Calculated properties

Calculations on Föppl-structure LiO (biaxially strained by -4.5% in the (10-10) plane) with AM05 (remark: doubtful) yield a harmonic mean of the directional hole effective masses of 1.771 m_0.
With HISS, we obtain for FeTl2FCl3 (Immm, no. 71) (remark: not the ground state) a total magnetic moment per atom of 0.57 Bohr magnetons per atom.
With r²SCAN, we obtain for Ni4PtRu2Mn (P4/mmm, no. 123) a near-Fermi-level density of states (DOS, window half-width ≈ 0.2 eV) of 0.919 states/eV per atom, a spin polarization near EF of -26.04 % and a max. atomic spin moment ms of 3.672 Bohr magnetons.
Calculations on CrCs4Se4 (I-42m, no. 121) (using the Cs4CrTe4 cell parameters) with MGGAC yield a max. atomic spin moment ms of 2.278 Bohr magnetons.